Calculated properties

According to r2SCAN meta-GGA, Be₂IrO₄ (I4̄2d) has a density of 6.18 g/cm3, an energy above the lowest-energy combination of other phases of 327 meV/atom and an energy of cohesion of 5.51 eV/atom.